{"compound": "reaction Zr(N(CH3)2)* → Zr* + N(CH3)2* on Si-terminated ZrSi2(021) (axes c < a < b)", "method": "optB88-vdW//rev-vdW-DF2", "remark": "the same calculation in rev-vdW-DF2 missed its lab check; the barrier may be too low, as DFT didn't follow the whole path", "forward activation barrier from the adsorbed reactant [eV]": 1.41}
{"compound": "a 3-layer stack of H-MoTe2 in AbA CaC AbA stacking", "system": "sites lettered from the bottom, anions in capitals, doped by two symmetric gates, carriers at 300 K, atoms held fixed", "method": "LDA", "remark": "not checked against measurements; rough if the carriers fill a light pocket", "Fermi level relative to the valence band maximum at a hole density of 3×10¹³ cm⁻² [meV]": 26, "Fermi level relative to the valence band maximum at a hole density of 1×10¹³ cm⁻² [meV]": 52, "Fermi level relative to the valence band maximum at a hole density of 0.3×10¹³ cm⁻² [meV]": 83, "Fermi-level offset EF − Ec at an n-type sheet carrier concentration of 0.3×10¹³ cm⁻² [meV]": -72, "Fermi-level offset EF − Ec at an n-type sheet carrier concentration of 1×10¹³ cm⁻² [meV]": -39, "Fermi-level offset EF − Ec at an n-type sheet carrier concentration of 3×10¹³ cm⁻² [meV]": -4}
{"compound": "Cl-covered Si0.5Ge0.5(100)-(2×1) in which both atoms of every dimer carry one Cl each", "system": "reaction Cl* + AsH3 → AsH2* + HCl, surface cell area 1.22 nm²", "method": "ωB97M-V//r²SCAN+rVV10", "remark": "r2SCAN+rVV10 missed its lab check on barriers; one random arrangement of the alloy", "Ea from the adsorbed state [eV]": 1.14, "ΔE‡ relative to the separated reactants [eV]": 0.96}
{"compound": "a shorted capacitor of monoclinic (P21/c) Hf0.5Zr0.5O2 (001) between Ru(0001) electrodes", "system": "8 cation planes thick, ordered alloy, clamped to the polar phase's lattice, twofold axis a along the polar phase's long axis, hcp Ru strained to fit the film, abrupt single-domain model", "method": "TASK on r²SCAN+rVV10 geometries", "remark": "not checked against measurements; the electrode is strained by up to 5.9%", "magnitude of E⊥ in the film [MV/cm]": 0.0}
{"compound": "solution equilibrium [Ru(H2O)6]^3+ + C6H4NO2^- <=> [Ru(C6H4NO2)(H2O)4]^2+ + 2 H2O with water as the solvent", "system": "ligand, in any protonation state: picolinate", "method": "ωB97M-V/C-PCM//B3LYP-D4 with no outer waters", "remark": "the same calculation in ωB97M-V/SMD missed its lab check", "base-10 logarithm of the binding constant K at 25 °C": 37.4}
{"compound": "4H-SiC", "space_group": "P63mc", "system": "O on C's site, 4H polytype, hexagonal (h) C site, neutral, O relaxed off the site", "method": "r²SCAN", "O displacement from the ideal lattice site [Å]": 0.73}
{"compound": "dangling bond of Si3≡C• type near the Al2O3/4H-SiC(0001) interface", "system": "1.0 Å into the 4H-SiC from interface 2, the C face, (000-1), of 4H-SiC against Al2O3, total charge +1, reaction: among the atoms of C-H + H in a bond of the channel, a step that breaks C-Si, C-H and Si-H and forms C-H, C-Si and O-Al", "method": "HISS", "remark": "one path at one site in one model; the same calculation in HSE06 missed its lab check", "reaction energy (negative = exothermic) [eV]": 0.52}
{"compound": "[Zn(HO2)2(H2O)3] in aqueous solution", "system": "trigonal bipyramidal, singlet, ligand bound by 2 O, protonated at O ×2; ligand, in any protonation state: peroxide", "method": "ωB97M-V/SMD//B3LYP-D4 with no outer waters", "orbital energy of the HOMO [eV]": -9.344, "ε_LUMO (orbital may be diffuse) [eV]": 0.687, "solvation free energy (continuum model) [kJ/mol]": -177.2, "dipole moment [D]": 10.37}
{"compound": "amorphous HfO2 with 6.7 OH per nm²", "system": "reaction O-H* + Ti(NMe2)4 → O-Ti(NMe2)3* + HNMe2 (Ti(NMe2)4 = tetrakis(dimethylamido)titanium), 1.19 nm² cell", "method": "rev-vdW-DF2//r²SCAN+rVV10", "remark": "r2SCAN+rVV10 missed its lab check on barriers; includes a rearrangement of the surface; one patch of a glass that a learned potential made; other bonds change too", "Ea from the adsorbed state [eV]": 0.10}
{"compound": "gas-phase ion-pair dissociation e⁻ + GeCl2(NH2)2 → GeCl(NH2)2⁺ + Cl⁻ + e⁻", "method": "r²SCAN-D4//ωB97X-D3(BJ)", "remark": "not checked against measurements", "thermochemical threshold at 0 K [eV]": 7.40}
{"compound": "SiH3(NMe2) adsorbed on α-quartz SiO2(0001) with 9.7 geminal silanols per nm²", "system": "adsorbed without dissociation, 0.70/nm²", "method": "HSE06-D3//r²SCAN+rVV10", "remark": "the same calculation in r2SCAN+rVV10 missed its lab check", "adsorbate binding energy Eb (more negative = stronger binding) [eV]": -0.58}
{"compound": "amorphous In-Ga-Zn-O (In:Ga:Zn = 10:1:1)", "system": "In atom (bonded to 6 O; to 5 O without the defect; 2.58 Å from the defect) at interstitial H (charge +1; as a hydroxyl; nearest metals In at 2.5 Å, In at 2.6 Å, In at 2.6 Å, In at 2.9 Å and In at 3.1 Å)", "method": "HSE06 on r²SCAN geometries", "remark": "such values missed their lab check, which had only other elements; a learned potential made the glass", "¹¹⁵In NMR quadrupolar coupling parameter C_Q [MHz]": 179}
{"compound": "La_Ta substitutional defect in amorphous Ta50Si20N30", "system": "site average", "method": "r²SCAN", "remark": "not checked against measurements; a learned potential made the glass; some hops end in hardly any well; only 1 site gave a value; sites were chosen for an easy hop of the host's atom", "activation barrier for a jump into an adjacent vacant Ta site [eV]": 1.01, "Q − Q_self for the vacancy hop, with Ta as the self-diffusing atom (barrier difference less binding) [eV]": -1.97}
{"compound": "uncovered AlN (10-10) crystal face", "system": "etch step *NH + HCl(g) → Cl (on 1 Al) + *NH-H (HCl splitting its H-Cl bond; once the site has reacted with 1 HCl), cell area 0.93 nm²", "method": "r²SCAN+rVV10", "N-H distance at the transition state (a bond that the reaction forms) [Å]": 1.68, "scissile Cl–H bond length in the transition structure [Å]": 1.39, "lower limit on the imaginary-mode frequency νi at the saddle point [cm-1]": 203}
{"compound": "Ga-Zn-O in the amorphous phase (Ga:Zn at. ratio 2:1)", "system": "O atom (bonded to 3 Ga; 2.83 Å from the defect) at interstitial H (charge +1; as a hydroxyl; nearest metals Ga at 2.4 Å, Zn at 2.5 Å, Ga at 2.7 Å, Ga at 2.8 Å and Zn at 2.8 Å)", "method": "HSE06 on r²SCAN geometries", "remark": "such values missed their lab check; a learned potential made the glass", "¹⁷O quadrupole coupling C_Q (eQV_zz/h) [MHz]": 4.69}
{"compound": "one Mg atom on free-standing monolayer h-BN with a four-atom hole (one B and its three neighbours)", "method": "r²SCAN+rVV10", "remark": "not checked against measurements; assumes that the spin changes freely", "penetration barrier through the sheet from the landing site [eV]": 0.48}